DFT results

Within DFT (r2SCAN), Ti$_6$CN$_5$ in No. 12 is found to have a DOS near E$_F$ (about ±0.4 eV) of 0.376 states/eV per atom.
PdSe in No. 164 was studied in optB88-vdW, where its DOS near E$_F$ (about ±0.4 eV) equals 0.545 states/eV per atom.
Within BLYP, Mo substituting for Zr in Co2ZrSi2 in I4/mmm (1 in 5) is found to have a DOS near E$_F$ (about ±0.4 eV) of 0.587 states/eV per atom.
P substituting for C (site 1 of 3) in TiTa3C3 in R3m (16.7% P) was studied in DFT-PBE, where its DOS near E$_F$ (about ±0.4 eV) equals 0.386 states/eV per atom.